DFT results

* glassy zinc silicon germanium oxide (Si/(Zn+Si+Ge) = 0.3, Ge/(Zn+Si+Ge) = 0.2): r²SCAN with HSE06's shift (remark: a learned potential made the glass) refractive index at a wavelength of 633 nm 1.734